DFT results

Q: What does LAK + Boltzmann transport with a constant relaxation time give for AuScGe (P63mc) (r2SCAN-relaxed structure) (remark: the same calculation in r2SCAN missed its lab check on Hall coefficients for a constant mean free path; a component's sign depends on the scattering that is assumed)?
A: The normal Hall coefficient at 295 K (low field along a, negative for n-type conduction) is 198 ×10⁻¹⁰ m³/C, the weak-field ordinary Hall constant at 295 K for a c-axis field (positive if hole-like) is 294 ×10⁻¹⁰ m³/C and the orientationally averaged weak-field ordinary Hall coefficient at 295 K is 230 ×10⁻¹⁰ m³/C.

Q: What does LAK + Boltzmann transport with a constant mean free path give for OsLaSi3 (I4mm) (r2SCAN-relaxed structure) (remark: the same calculation in r2SCAN missed its lab check)?
A: The normal Hall coefficient at 295 K (low field along a, negative for n-type conduction) is 1.56 ×10⁻¹⁰ m³/C, the weak-field ordinary Hall constant at 295 K for a c-axis field (positive if hole-like) is 1.39 ×10⁻¹⁰ m³/C and the orientationally averaged weak-field ordinary Hall coefficient at 295 K is 1.50 ×10⁻¹⁰ m³/C.